{"formula": "CaPbMgWO₆", "sg": "#4", "xc": "r²SCAN+rVV10", "D_calc [g cm⁻³]": 7.60, "formation energy with respect to competing phases [meV/atom]": 13, "E_coh [eV atom⁻¹]": 5.86}
{"formula": "Au9Ti24N16", "sg": "Cm", "xc": "DFT-r2SCAN", "D_calc [g cm⁻³]": 8.70, "formation energy with respect to competing phases [meV/atom]": 36, "E_coh [eV atom⁻¹]": 5.92, "DOS at the Fermi level [per eV per atom]": 0.60}
{"formula": "CsNi₂Sb₂", "sg": "#139", "xc": "r²SCAN+rVV10", "D_calc [g cm⁻³]": 6.16, "E_coh [eV atom⁻¹]": 3.48, "DOS at the Fermi level [per eV per atom]": 0.522}
{"formula": "Hf₅Ti₂Sn₂N₆", "sg": "#164", "xc": "DFT-r2SCAN", "D_calc [g cm⁻³]": 10.88, "formation energy with respect to competing phases [meV/atom]": 47, "E_coh [eV atom⁻¹]": 6.64, "DOS at the Fermi level [per eV per atom]": 0.29}
{"formula": "Nb2N3", "sg": "P42/nmc", "xc": "DFT-r2SCAN", "D_calc [g cm⁻³]": 7.36, "formation energy with respect to competing phases [meV/atom]": 27, "E_coh [eV atom⁻¹]": 6.56, "DOS at the Fermi level [per eV per atom]": 0.22}
{"formula": "MgAl₂O₄", "sg": "#11", "experimental value": "MgAl2O4 (Fd-3m): cohesive energy 6.101 eV per atom; MgAl2O4 (spinel): density 3.6 g/cm³ (polycrystal, true density of electrofused product, pores excluded)", "xc": "DFT-r2SCAN", "D_calc [g cm⁻³]": 3.59, "formation energy with respect to competing phases [meV/atom]": 68, "E_coh [eV atom⁻¹]": 6.08}
{"formula": "BaBi7V8O32", "sg": "P1", "xc": "DFT-r2SCAN", "D_calc [g cm⁻³]": 6.39, "formation energy with respect to competing phases [meV/atom]": 36, "E_coh [eV atom⁻¹]": 5.21}
{"formula": "Ca₈Cr₇NbO₃₂", "sg": "#23", "xc": "r²SCAN+U", "D_calc [g cm⁻³]": 3.22, "formation energy with respect to competing phases [meV/atom]": 46}
{"formula": "Cs₁₂Ag₅BiCuV₅Te₂₀Se₄", "sg": "#22", "xc": "r²SCAN+rVV10", "D_calc [g cm⁻³]": 5.06, "formation energy with respect to competing phases [meV/atom]": 87, "E_coh [eV atom⁻¹]": 3.18}
{"formula": "ReTeS", "sg": "#216", "xc": "DFT-r2SCAN", "D_calc [g cm⁻³]": 8.83, "formation energy with respect to competing phases [meV/atom]": -12, "E_coh [eV atom⁻¹]": 4.64}
{"formula": "brannerite-type ZnV₂O₆", "experimental value": "ZnV2O6 (C2): density 4350 kg/m³", "xc": "r²SCAN+U", "D_calc [g cm⁻³]": 4.37, "formation energy with respect to competing phases [meV/atom]": 5}
{"formula": "LiCa₇Te₈F₄₈", "sg": "#160", "xc": "r²SCAN0", "D_calc [g cm⁻³]": 3.15, "formation energy with respect to competing phases [meV/atom]": 121}